Computed values

Si (Fd-3m), Be on Si's site at the 30° Shockley partial, Burgers vector 1/6⟨112⟩, line along ⟨110⟩, glide plane (111), core structure: glide set, with its core atoms paired along the line, one defect per 15.4 Å of line | HSE06 on r²SCAN geometries (remark: the same calculation in r2SCAN missed its lab check) | binding energy to the dislocation (positive = attractive) for a mid-gap Fermi level, charge state -1 at the core and -2 in the bulk 0.43 eV | defect–dislocation interaction energy at defect charge q = 0, with attraction counted as positive 0.90 eV | defect–dislocation interaction energy at defect charge q = -1, with attraction counted as positive 0.60 eV | defect–dislocation interaction energy at defect charge q = -2, with attraction counted as positive 0.21 eV